Calculated properties

We ran DFT-r2SCAN on the interface between ScIr₂ and O-terminated diamond(111) and found that its interface energy is -3.78 J/m².